DFT results

ThHg2Sn [I4/mmm], (114) surface / r²SCAN / surface energy 0.71 J/m²
TiGeO3 [R-3], (0001) surface / r2SCAN+U+rVV10 / surface energy 0.13 J/m²
Mn3Si [Fm-3m] / r²SCAN / density 7.12 g/cm³ / energy above competing phases 80 meV/atom / cohesive energy 3.79 eV/atom / states at Fermi level 0.52 per eV per atom [expt.: density = 6.6 g/cm³ (cubic, theoretical density)]
Pt5SnSi [P4/mmm] / r2SCAN+rVV10 / net magnetic moment 0.00 μB per atom
YZr4N4 [I4/m] / r²SCAN / volume 14.0 Å³ per atom
Mn4N3 [I4/mmm] / r2SCAN with spin-orbit coupling in second variation / orbital moment of the most magnetic atom in r2SCAN -0.005 μB
CaLa2SnN [P4/mmm] / r²SCAN / volume 25.7 Å³ per atom
Ti2VO4 [Imma] / HSEsol / net magnetic moment 0.00 μB per atom
Co3(AsO4)2 [P21/c] / r2SCAN+U / net magnetic moment 0.00 μB per atom
pyrochlore In2Ru2O7 / r²SCAN / shear modulus 91 GPa / Young's modulus 239 GPa
Ga4Ge3O12 [P-1] / r2SCAN+rVV10 / formation energy -1.91 eV per atom
Zn3BeTe4 [P-43m] / r2SCAN+rVV10 / density 5.58 g/cm³ / energy above competing phases 12 meV/atom / cohesive energy 2.87 eV/atom
Tl2B2Se7 [C2/c] / derived from G₀W₀@r2SCAN / computed least direct gap by G0W0, before the exciton 2.54 eV
Te2SeO7 [Pmn21] / HSE / computed least direct gap 4.62 eV
Th3OsC3 [P4/mmm] / r²SCAN / bulk modulus 153 GPa
Ba4Ti3O10 [Fmm2] / r2SCAN+rVV10 / net magnetic moment 0.00 μB per atom
Ti6Ga2N [P4/mmm] / r²SCAN / shear modulus 52 GPa / Young's modulus 140 GPa
MnTh2N3 [Immm] / r²SCAN / formation energy -1.56 eV per atom
LuBi(BO3)2 [R-3] / G₀W₀@r2SCAN / least direct gap by G0W0 from r2SCAN 6.09 eV / excess of the least direct gap over the band gap by G0W0 from r2SCAN 0.17 eV
ordered Ga0.75Al0.25Se [P63mc] / r2SCAN+rVV10 / shear modulus 19 GPa / Young's modulus 48 GPa
KO3 [I4/mcm] / r²SCAN / net magnetic moment 0.00 μB per atom
SrZn2N2 [P-3m1], gap: own, wavelength: 589, thickness: 500 / r2SCAN with independent particles and r2SCANh's gap, where absorption reaches 1 per μm / photon energy at which absorption reaches 1 per μm 1.63 eV
Ru2MoGa [Fm-3m] / r²SCAN / net magnetic moment 0.00 μB per atom
LiWRu2 [Fm-3m], (110) surface / r²SCAN / surface energy 2.56 J/m²
zinc blende ZnSe / G0W0 with spin-orbit coupling / computed band gap 2.70 eV [expt.: band gap = 2.7 eV (zincblende, 298 K)]
KCu2S3 [Cmcm] / r2SCAN+rVV10 / bulk modulus 37 GPa
AgZn2InSe4 [I-42m] / r2SCAN+rVV10 / formation energy -0.65 eV per atom
Li2BaTe2 [I4/mmm] / diffusion Monte Carlo on cohesion (with LDA's fixed nodes, against r2SCAN) / correction by diffusion Monte Carlo to the cohesive energy 0.12 eV per atom
FeTa2S6 [P1] / r2SCAN+U / volume 21.2 Å³ per atom
Ba2Ti11O24 [P1] / r2SCAN+U / volume 12.2 Å³ per atom
PrOs2 [Fd-3m] / GGA-PBEsol / formation energy 0.03 eV per atom
ZrMoN2 [Pnma] / r²SCAN / bulk modulus 292 GPa